First-principles data

IrRu4Ag3 [No. 156]; PBEsol; formation energy: 0.10 eV/atom
ScZr3Co8 [No. 160]; MACE-MPA-0 (machine-learned potential); formation energy: -0.32 eV/atom
HfSn2S4Se2 [No. 164]; HSE06+D3(BJ) (remark: doubtful: it includes the strain energy of another functional's geometry); formation energy: -0.95 eV/atom
MoCu [No. 166]; optB88-vdW (remark: doubtful: it includes the strain energy of another functional's geometry); formation energy: 0.34 eV/atom